DFT results

crystal	case	method	O 2p AO contribution to the ionized MO (vertical ionization) [%]	C 2p AO contribution to the ionized MO (vertical ionization) [%]	H 1s AO contribution to the ionized MO (vertical ionization) [%]	root-mean-square (RMS) radius of the orbital from which the electron is removed in vertical ionization [Å]
gaseous Sc(OH)(OiPr)2	name: hydroxodiisopropoxoscandium	ωB97M-V//ωB97X-D3(BJ)	70	14	11	2.0